Simulation summary

With LC-ωPBE-D3(BJ)/SMD//B3LYP-D4, we obtain for the aqueous cleavage of the Ti-O bond of Ti(OH)3-OTi(OH)3 (a cluster model of TiO2) by NH2OH (by its O) (3 further explicit waters, etchant at 1 mol/L, direct path with no adduct) (remark: this method missed its lab check; includes the metal's uptake of water; the metal may hold too few waters; forms with a further bridge, which can be much lower, were left out) a Gibbs energy of the reactant complex relative to the separated reactants (25 °C) of 0.2 kJ/mol and a Gibbs energy of the product complex relative to the separated reactants (25 °C) of 32.5 kJ/mol.
Calculations on the aqueous cleavage of the Si-N bond of Si(NH2)2F-NH2 (a cluster model of silicon nitride) by HF with H3O⁺ (3 further explicit waters, etchant at 1 mol/L, its parts already together, associative path) with PBE0-D3(BJ)/SMD//B3LYP-D4 (remark: this method missed its lab check) yield a Gibbs energy of the reactant complex relative to the separated reactants (25 °C) of -22.6 kJ/mol, a Gibbs energy of the first transition state relative to the separated reactants (Si-F forms and 3 H transfers, 25 °C) of -8.1 kJ/mol, a Gibbs energy of the first intermediate relative to the separated reactants (adduct, 25 °C) of -108.8 kJ/mol, a Gibbs energy of the second intermediate relative to the separated reactants (adduct, 25 °C) of -107.5 kJ/mol, a Gibbs energy of the second transition state relative to the separated reactants (Si-O forms, 25 °C) of -74.2 kJ/mol and a Gibbs energy of the third intermediate relative to the separated reactants (adduct, 25 °C) of -107.1 kJ/mol.
Calculations on the aqueous cleavage of the Si-O bond of Si(OH)2-O in the ring Si(OH)2O(SiH2O)4 (a cluster model of SiO2) by acid hydrolysis with H3O⁺ (1 M etchant, 3 more waters treated explicitly, associative channel) with LC-ωPBE-D3(BJ)/SMD//B3LYP-D4 (remark: this method missed its lab check; probably too high, as the hydronium must stay beside the bond) yield a Gibbs energy of the reactant complex relative to the separated reactants (25 °C) of 27.6 kJ/mol, a Gibbs energy of the first transition state relative to the separated reactants (Si-O forms, 25 °C) of 77.5 kJ/mol, a Gibbs energy of the first intermediate relative to the separated reactants (adduct, 25 °C) of 76.8 kJ/mol, a Gibbs energy of the second transition state relative to the separated reactants (H transfer, 25 °C) of 84.2 kJ/mol, a Gibbs energy of the second intermediate relative to the separated reactants (adduct, 25 °C) of 83.7 kJ/mol and a Gibbs energy of the third transition state relative to the separated reactants (Si-O breaks and 2 H transfers, 25 °C) of 83.4 kJ/mol.
Calculations on Si–N bond cleavage in Si(CH3)3-NHSiH3 (a cluster model of SiCN) by H3PO4 in aqueous solution (direct reaction in 1 M etchant without forming an adduct, 3 extra explicit solvent waters) with LC-ωPBE-D3(BJ)/SMD//B3LYP-D4 (remark: this method missed its lab check) yield a Gibbs energy of the reactant complex relative to the separated reactants (25 °C) of 5.5 kJ/mol, a Gibbs energy of the transition state relative to the separated reactants (Si-O forms and Si-N breaks, 25 °C) of 46.9 kJ/mol and a Gibbs energy of the product complex relative to the separated reactants (25 °C) of -44.2 kJ/mol.
Calculations on aqueous-phase Ti–O bond scission by HF + H3O⁺ in the TiO2 model cluster Ti(OH)3-OTi(OH)3 (microsolvated by 3 additional H2O, c(preassociated etchant) = 1 mol/L, entering ligand first adds to the metal center) with PBE0-D3(BJ)/SMD//B3LYP-D4 (remark: this method missed its lab check; includes the metal's uptake of water; the metal may hold too few waters; forms with a further bridge, which can be much lower, were left out) yield a Gibbs energy of the reactant complex relative to the separated reactants (25 °C) of -13.9 kJ/mol, a Gibbs energy of the first transition state relative to the separated reactants (Ti-F forms and H transfer, 25 °C) of -8.3 kJ/mol, a Gibbs energy of the first intermediate relative to the separated reactants (with the bond whole and a new group other than water on the metal, 25 °C) of -53.4 kJ/mol, a Gibbs energy of the second transition state relative to the separated reactants (H transfer, 25 °C) of -17.0 kJ/mol, a Gibbs energy of the second intermediate relative to the separated reactants (with the bond whole and a new group other than water on the metal, 25 °C) of -23.6 kJ/mol and a Gibbs energy of the third transition state relative to the separated reactants (Ti-O breaks, 25 °C) of -5.8 kJ/mol.
Calculations on the aqueous cleavage of the Ge-O bond of Ge(OH)3-OH by H2O2 (keeping its O-O bond) (3 further explicit waters, etchant at 1 mol/L, associative path) with ωB97M-V/C-PCM//B3LYP-D4 (remark: this method missed its lab check) yield a Gibbs energy of the reactant complex relative to the separated reactants (25 °C) of 16.9 kJ/mol, a Gibbs energy of the first transition state relative to the separated reactants (Ge-O forms and 2 H transfers, 25 °C) of 69.0 kJ/mol, a Gibbs energy of the first intermediate relative to the separated reactants (adduct, 25 °C) of 51.8 kJ/mol, a Gibbs energy of the second intermediate relative to the separated reactants (adduct, 25 °C) of 32.0 kJ/mol, a Gibbs energy of the third transition state relative to the separated reactants (Ge-O breaks, 25 °C) of 35.8 kJ/mol and a Gibbs energy of the product complex relative to the separated reactants (25 °C) of 26.3 kJ/mol.
Calculations on the aqueous cleavage of the Si-Si bond of SiH-Si across the dimer of a nine-atom cage cut from Si(100) and capped with H (a cluster model of silicon) by F⁻ (1 M etchant, 3 more waters treated explicitly, associative channel) with PBE0-D3(BJ)/SMD//B3LYP-D4 (remark: this method missed its lab check) yield a Gibbs energy of the reactant complex relative to the separated reactants (25 °C) of 31.9 kJ/mol, a Gibbs energy of the first transition state relative to the separated reactants (Si-F forms, 25 °C) of 76.1 kJ/mol, a Gibbs energy of the first intermediate relative to the separated reactants (adduct, 25 °C) of 56.3 kJ/mol, a Gibbs energy of the second intermediate relative to the separated reactants (with the bond broken and a new group on the center, 25 °C) of 68.1 kJ/mol, a Gibbs energy of the third intermediate relative to the separated reactants (with the bond broken and a new group on the center, 25 °C) of 83.2 kJ/mol and a Gibbs energy of the fourth transition state relative to the separated reactants (H transfer, 25 °C) of 92.4 kJ/mol.
With DLPNO-CCSD(T)/CBS//B3LYP-D4 plus ωB97M-V/SMD solvation, we obtain for water-induced Ge–O bond scission in the SiGe-oxide model cluster Ge(OH)3-OSiH3 in aqueous media (associative mechanism, in pure water, 3 extra water molecules treated explicitly) (remark: this method missed its lab check) a Gibbs energy of the reactant complex relative to the separated reactants (25 °C) of 16.9 kJ/mol, a Gibbs energy of the first transition state relative to the separated reactants (Ge-O forms, 25 °C) of 33.1 kJ/mol, a Gibbs energy of the first intermediate relative to the separated reactants (adduct, 25 °C) of 40.2 kJ/mol, a Gibbs energy of the second intermediate relative to the separated reactants (adduct, 25 °C) of 72.1 kJ/mol, a Gibbs energy of the third intermediate relative to the separated reactants (adduct, 25 °C) of 58.0 kJ/mol and a Gibbs energy of the product complex relative to the separated reactants (25 °C) of 26.6 kJ/mol.
Calculations on the wet-etch step in which aqueous HF2⁻ breaks the Nb-O bond of the Nb2O5 cluster model NbO(OH)2-ONbO(OH)2 (3 added explicit waters, c(etchant) = 1 mol/L, via initial addition of the new group to the metal) with ωB97M-V/SMD//B3LYP-D4 (remark: this method missed its lab check; includes the metal's uptake of water; the metal may hold too few waters; forms with a further bridge, which can be much lower, were left out) yield a Gibbs energy of the reactant complex relative to the separated reactants (25 °C) of -9.2 kJ/mol, a Gibbs energy of the first intermediate relative to the separated reactants (with the bond whole and a new group other than water on the metal, 25 °C) of -68.0 kJ/mol, a Gibbs energy of the second transition state relative to the separated reactants (Nb-F forms, 25 °C) of -27.2 kJ/mol, a Gibbs energy of the second intermediate relative to the separated reactants (with the bond whole and a new group other than water on the metal, 25 °C) of -92.2 kJ/mol, a Gibbs energy of the third transition state relative to the separated reactants (H transfer, 25 °C) of -46.0 kJ/mol and a Gibbs energy of the third intermediate relative to the separated reactants (with the bond whole and a new group other than water on the metal, 25 °C) of -68.5 kJ/mol.
With ωB97M-V/C-PCM//B3LYP-D4, we obtain for Y–O bond cleavage in YCl2(H2O)-OY(OH)2(H2O) (a cluster model of Y2O3) by H3PO4 in aqueous solution (3 added explicit waters, c(etchant) = 1 mol/L, via initial addition of the new group to the metal) (remark: this method missed its lab check; includes the metal's uptake of water; the metal may hold too few waters; forms with a further bridge, which can be much lower, were left out) a Gibbs energy of the reactant complex relative to the separated reactants (25 °C) of -154.0 kJ/mol, a Gibbs energy of the first transition state relative to the separated reactants (Y-O forms, 25 °C) of -150.8 kJ/mol, a Gibbs energy of the first intermediate relative to the separated reactants (with the bond whole and a new group other than water on the metal, 25 °C) of -230.4 kJ/mol, a Gibbs energy of the second transition state relative to the separated reactants (H transfer, 25 °C) of -186.7 kJ/mol, a Gibbs energy of the second intermediate relative to the separated reactants (with the bond whole and a new group other than water on the metal, 25 °C) of -184.0 kJ/mol and a Gibbs energy of the third transition state relative to the separated reactants (Y-O breaks, 25 °C) of -176.8 kJ/mol.
Calculations on the aqueous cleavage of the Si-N bond of Si(OSiH3)2(NH2)-NHSiH3 (a cluster model of silicon oxynitride) by water (3 further explicit waters, in pure water, associative path) with ωB97M-V/C-PCM//B3LYP-D4 (remark: this method missed its lab check) yield a Gibbs energy of the reactant complex relative to the separated reactants (25 °C) of 20.6 kJ/mol, a Gibbs energy of the first transition state relative to the separated reactants (Si-O forms and 3 H transfers, 25 °C) of 93.7 kJ/mol, a Gibbs energy of the first intermediate relative to the separated reactants (adduct, 25 °C) of -0.8 kJ/mol, a Gibbs energy of the second transition state relative to the separated reactants (2 H transfers, 25 °C) of 55.1 kJ/mol, a Gibbs energy of the second intermediate relative to the separated reactants (adduct, 25 °C) of 33.3 kJ/mol and a Gibbs energy of the product complex relative to the separated reactants (25 °C) of -30.7 kJ/mol.
Calculations on N(CH3)4⁺-assisted Si–Ge cleavage by aqueous OH⁻ in the SiH2(GeH3)-GeH3 model of SiGe (with 3 extra water molecules treated explicitly, 1 mol L⁻¹ preassembled etchant, via an associative pathway) with PBE0-D3(BJ)/SMD//B3LYP-D4 (remark: this method missed its lab check) yield a Gibbs energy of the reactant complex relative to the separated reactants (25 °C) of 23.2 kJ/mol, a Gibbs energy of the first intermediate relative to the separated reactants (adduct, 25 °C) of 21.9 kJ/mol, a Gibbs energy of the second intermediate relative to the separated reactants (with the bond broken and a new group on the center, 25 °C) of 18.5 kJ/mol, a Gibbs energy of the third transition state relative to the separated reactants (H transfer, 25 °C) of 20.6 kJ/mol and a Gibbs energy of the product complex relative to the separated reactants (25 °C) of -41.9 kJ/mol.
Calculations on acid hydrolysis of the Ta–O bond in the Ta2O5 cluster model TaO(OH)2-OTaO(OH)2 by aqueous H3O⁺ (microsolvated by 4 additional H2O, c(etchant) = 1 mol/L, bond hydrolysis) with ωB97M-V/SMD//B3LYP-D4 (remark: this method missed its lab check; includes the metal's uptake of water; the metal may hold too few waters; forms with a further bridge, which can be much lower, were left out) yield a Gibbs energy of the reactant complex relative to the separated reactants (25 °C) of -88.8 kJ/mol, a Gibbs energy of the transition state relative to the separated reactants (Ta-O breaks, 25 °C) of -17.8 kJ/mol and a Gibbs energy of the product complex relative to the separated reactants (25 °C) of -39.3 kJ/mol.
Calculations on the aqueous cleavage of the B-O bond of [B(OH)3-OSiH3]⁻ (a cluster model of borosilicate glass) by OH⁻ (3 further explicit waters, etchant at 1 mol/L, dissociative path) with LC-ωPBE-D3(BJ)/SMD//B3LYP-D4 (remark: this method missed its lab check; continuum solvation is poor at so high a charge) yield a Gibbs energy of the reactant complex relative to the separated reactants (25 °C) of 41.7 kJ/mol, a Gibbs energy of the first transition state relative to the separated reactants (B-O breaks, 25 °C) of 66.6 kJ/mol, a Gibbs energy of the intermediate relative to the separated reactants (with the bond broken and nothing in its place, 25 °C) of 37.5 kJ/mol, a Gibbs energy of the second transition state relative to the separated reactants (B-O forms, 25 °C) of 68.3 kJ/mol and a Gibbs energy of the product complex relative to the separated reactants (25 °C) of 13.8 kJ/mol.
With PBE0-D3(BJ)/SMD//B3LYP-D4, we obtain for Si–Ge bond oxidation by peracetic acid in water (SiH2(OH)–Ge(GeH3)3 cluster model of SiGe) (3 additional explicit water molecules, 1 M etchant, stepwise oxidation) (remark: this method missed its lab check) a Gibbs energy of the reactant complex relative to the separated reactants (25 °C) of 14.6 kJ/mol, a Gibbs energy of the first intermediate relative to the separated reactants (adduct, 25 °C) of 63.1 kJ/mol, a Gibbs energy of the second intermediate relative to the separated reactants (adduct, 25 °C) of 35.8 kJ/mol, a Gibbs energy of the third transition state relative to the separated reactants (Si-O forms, Ge-O forms, Si-Ge breaks and O-O breaks, 25 °C) of 62.9 kJ/mol and a Gibbs energy of the product complex relative to the separated reactants (25 °C) of -412.8 kJ/mol.
Calculations on the aqueous cleavage of the Ge-O bond of Ge(OH)3-OSiH3 (a cluster model of SiGe's oxide) by H2O2 (keeping its O-O bond) (1 M etchant, 3 more waters treated explicitly, associative channel) with DLPNO-CCSD(T)/CBS//B3LYP-D4 plus ωB97M-V/SMD solvation (remark: this method missed its lab check) yield a Gibbs energy of the reactant complex relative to the separated reactants (25 °C) of 25.8 kJ/mol, a Gibbs energy of the first transition state relative to the separated reactants (Ge-O forms and H transfer, 25 °C) of 68.7 kJ/mol, a Gibbs energy of the intermediate relative to the separated reactants (adduct, 25 °C) of 66.7 kJ/mol, a Gibbs energy of the second transition state relative to the separated reactants (Ge-O breaks and H transfer, 25 °C) of 87.7 kJ/mol and a Gibbs energy of the product complex relative to the separated reactants (25 °C) of 44.5 kJ/mol.